crystal; space group; method; total DOS at the Fermi energy calculated with SOC [per eV per atom]; cohesive energy including spin-orbit coupling [eV/atom]
Zr5IrCu4; P4/mmm; r2SCAN; 0.62; 5.26